Simulation summary

6H-SiC (P6_3mc, #186) (starting from P63mc structure 2) was studied in r2SCANh, where its calculated minimum direct band gap equals 4.182 eV. As measured, SiC (3C, F-43m) has a smallest direct gap of 6.0 eV (298 K).
SnSiO4 (Cmmm, #65) (using the GeSiO4 cell parameters) was studied in GW (G₀W₀@PBE), where its calculated minimum direct band gap equals 6.444 eV.
Within DFT-PBEsol, MgInAlO4 (Imma) is found to have a calculated minimum direct band gap of 2.633 eV.
InAlS3 (R3c, #161) ((0001) plane strained biaxially by -1%) was studied in PBE0@PBE, where its calculated minimum direct band gap equals 3.534 eV.
Within HSE06+D3(BJ)-ATM, w-AlN (using the GaN cell parameters) is found to have a calculated minimum direct band gap of 4.514 eV. As measured, unstrained AlN (P63mc) has a band gap of 6.0 eV (direct).
Within HSE06@PBE, YAlB2N4 (P3m1) is found to have a calculated minimum direct band gap of 2.507 eV.
Within optB88-vdW, Rb2PbSnF6 (P4/mmm, #123) (using the Cs2PbSnF6 cell parameters) is found to have a calculated minimum direct band gap of 2.266 eV.
Within DFT-HSE06, KTlCl2 (P-3m1) (on the lattice of KTlBr2) is found to have a calculated minimum direct band gap of 4.540 eV.
Zr3GeO8 (Pmmm, #47) (using the Sn3GeO8 cell parameters) was studied in HSE06@PBE, where its calculated minimum direct band gap equals 3.441 eV.
Zn5S2Se2Te (R3m, #160) ((0001) plane strained biaxially by -0.8%) was studied in DFT-PBEsol, where its calculated minimum direct band gap equals 0.270 eV.
Within DFT-HSE06, Sc3BiO6 (R3, #146) (uniaxial [0001] strain of +1.5%) is found to have a calculated minimum direct band gap of 4.261 eV.
Within TPSS, wurtzite LiF (P6_3mc, #186) is found to have a calculated minimum direct band gap of 8.352 eV. Experiment gives LiF (Fm-3m) a band gap of 14.2 eV (single crystal, direct).